Crystal & Symmetry & Method & Result \\
\hline
orthorhombic GdAuAs$_{2}$ & Pnma & r2SCAN & modulus of rigidity (G) 40.3 GPa; Young's modulus 103 GPa; Poisson's coefficient ν 0.28; calculated density 9.95 g/cm^3; bulk modulus 75.6 GPa; universal anisotropy index A^U 0.45 \\
orthorhombic Mg$_{5}$Pd$_{2}$ & Ibam & r2SCAN & avg. Bader vol. (Mg) 7.3 Å^3; avg. Bader vol. (Pd) 46.6 Å^3 \\
rhombohedral PbMgFe$_{2}$O$_{6}$ & R3 & r2SCAN+U & lead electric field gradient (V$_{zz}$) 14.2 ×10²¹ V/m²; EFG asymmetry parameter η at the Pb site 0.00; magnesium electric field gradient (V$_{zz}$) 0.60 ×10²¹ V/m²; EFG asymmetry parameter η at the Mg site 0.00; Mg quadrupolar coupling constant C$_{Q}$ (absolute value) 2.90 MHz; highest NQR transition frequency for Mg 0.869 MHz \\
monoclinic Rb$_{2}$LiVI$_{6}$ & C2/m & r2SCAN+U+rVV10 & Néel point 2.2 K; mean-field critical temperature 3.4 K; T$_{CW}$ 0.70 K; total magnon bandwidth W$_{mag}$ 1.9 meV; maximum magnon velocity 0.57 km/s; lowest spin-wave speed c$_{min}$ 0.10 km/s \\
triclinic ReSeS & P-1 & r2SCAN+rVV10 & m$_{h}$* (16° from b*) 0.80 m₀; effective mass of holes at 21° to the c-axis 1.2 m₀; effective mass of holes at an angle of 23° to [101] 2.7 m₀ \\
CsZn₂In₂F₇ & R32, No. 155 & r2SCAN & conduction-band effective mass 0.70 m₀ \\
BaAuIn2Sn & I4mm & r2SCAN & avg. Bader vol. (Ba) 28.4 Å^3; avg. Bader vol. (Au) 29.7 Å^3; avg. Bader vol. (In) 25.2 Å^3; avg. Bader vol. (Sn) 32.0 Å^3 \\
Y2TeS2 & P-3m1 & HSE06 & calculated smallest direct band-gap energy E$_{g}$,dir 2.87 eV; calculated E$_{g}$ (with SOC) 2.32 eV; calculated minimum direct band gap with spin-orbit coupling 2.76 eV \\